Computed values

Within HSE06 on r2SCAN geometries, an In atom (bonded to 5 O; to 6 O without the defect; 2.56 Å from the defect) at an O vacancy (charge 0; the missing O was bonded to 3 In and 1 Ga; nearest metals In at 1.5 Å, Ga at 1.8 Å, In at 2.6 Å, In at 2.7 Å and Ga at 3.2 Å) in low-density amorphous structure of InGaZnO4 at 5.53 grams per cubic centimetre (remark: such values missed their lab check, which had only other elements; a learned potential made the glass; includes a lasting rearrangement of the glass) is found to have a quadrupole coupling constant C_Q of ¹¹⁵In of 196 MHz.